According to B2GP-PLYP-D3(BJ)//ωB97X-D3(BJ), gaseous Rh(acac)(C2H4)2 (name: (acetylacetonato)bis(ethylene)rhodium) (remark: not checked against measurements) has a vertical ionization energy of 7.60 eV, an adiabatic ionization energy of 7.40 eV, an adiabatic electron affinity of 0.21 eV and an anion vertical detachment energy of 2.77 eV.

At the harmonic transition-state theory on optB88-vdW//rev-vdW-DF2 level, the reaction HiPr-amd* → iPr-amd* + H* on Si-terminated NiSi2(111) (HiPr-amd: N,N'-diisopropylacetamidine, iPr-amd: N,N'-diisopropylacetamidinate) (remark: the same calculation in rev-vdW-DF2 missed its lab check on barriers) shows a log10 of the forward rate constant in s⁻¹ (200 °C) of 6.9, a log10 of the forward rate constant in s⁻¹ (300 °C) of 8.0, a log10 of the forward rate constant in s⁻¹ (400 °C) of 8.7, a log10 of the backward rate constant in s⁻¹ (300 °C, per site at unit coverages) of 5.3 and a log10 of the reaction probability per collision from the gas (300 °C) of 0.0.

At the HSE06 level, an N vacancy with added F near the interface of Al2O3 on GaN(0001) (1.5 Å deep in GaN, interface 1, Ga-face (0001) GaN/Al2O3) (remark: one site in one model; not checked against measurements) shows a binding energy (positive if bound) relative to a free F atom (charge 0 before and after) of 4.92 eV.

According to CCSD(T)//ωB97X-D3(BJ), electron-impact ion-pair formation from gas-phase HNO3 giving H⁺ and NO3⁻ (parent molecule: nitric acid) (remark: not checked against measurements) has a thermochemical threshold energy at 0 K of 14.01 eV.